First-principles data

r²SCAN+rVV10 run on Pb2CdO2I2 (space group C2/m) finished: E_f = -1.10 eV/atom
DFT-r2SCAN run on intermetallic HfTiSn (space group P6₃/mmc) finished: E_f = -0.28 eV/atom
r²SCAN+D4 run on silver gold iodide Ag₃AuI₄ (space group P-42m) finished: E_f = -0.18 eV/atom
DFT-r2SCAN run on calcium zinc phosphide CaZnP₂ (space group P4/mmm) finished: E_f = -0.15 eV/atom